r2SCAN run on orthorhombic MgNbB4 (space group Pmmm, No. 47) finished: magnetization M = 0.00 Bohr magnetons per atom
r2SCAN run on hexagonal Ce2Ta3V3S12 (space group P-62m, No. 189) finished: cell volume per atom = 20.1 Å³/atom
r2SCAN run on orthorhombic CaAuAl (space group Pnma, No. 62) finished: spectral width of the hyperbolic region = 0.00 eV, CIE 1976 a,b chroma = 5, L* = 77, CIELAB red–green component = 3, b* (yellowness/blueness) = -4, lowest principal plasma energy = 3.47 eV
r2SCAN run on orthorhombic MgBeS2(320) slab (space group Pna21, No. 33) finished: specific surface energy = 0.57 J/m2